DFT results

We ran r2SCAN+rVV10 on substrate-free 1L 2H-WSe₂ with one In adatom (remark: not checked against measurements) and found that its binding energy of the free neutral atom to the sheet (positive if bound) is 0.93 eV.
We ran HSE on an adatom of Au on free-standing monolayer GeSe (puckered) (remark: not checked against measurements) and found that its binding energy of the free neutral atom to the sheet (positive if bound) is 1.36 eV.
We ran HSE on isolated Se adatom on an unsupported 1T-PtSe₂ monolayer (remark: depends on the cell's size; not checked against measurements) and found that its binding energy of the free neutral atom to the sheet (positive if bound) is 1.65 eV.
We ran HSE on substrate-free 1L 2H-WS₂ with one Bi adatom (remark: not checked against measurements) and found that its binding energy of the free neutral atom to the sheet (positive if bound) is 0.04 eV.
We ran r2SCAN+rVV10 on an adatom of Sn on free-standing monolayer GaS (remark: not checked against measurements) and found that its binding energy of the free neutral atom to the sheet (positive if bound) is 0.82 eV.
We ran r2SCAN+rVV10 on Fe interstitial inside the layer of free-standing monolayer 1T-SnS₂ (remark: the same atoms are lower as another defect; not checked against measurements) and found that its binding energy of the free neutral atom to the sheet (positive if bound) is 3.20 eV.
We ran HSE on substrate-free 1L 2H-MoS₂ with one Ni adatom (remark: not checked against measurements) and found that its binding energy of the free neutral atom to the sheet (positive if bound) is 1.88 eV.
We ran HSE on free-standing monolayer phosphorene with an S adatom (remark: not checked against measurements) and found that its binding energy of the free neutral atom to the sheet (positive if bound) is 2.79 eV.